At the r2SCAN level, V2MoB6 [P6/mmm] shows a density of states within about 0.4 eV of the Fermi energy of 0.393 states/eV per atom.
At the HSE06 level, a ruthenium-on-copper substitution (site 2 of 3) in C3Cu2S3 [P-1, no. 2] (12.5% Ru) shows a density of states within about 0.4 eV of the Fermi energy of 0.186 states/eV per atom.